Ag1 Bi1 Cs2 (Cmcm, no. 63) by DFT (PBE) -> V/N 46.1 Å³/atom
Bi2S3, sheet, two layers, parallel, S over S by HSE06@PBE -> calculated minimum direct energy gap 1.662 eV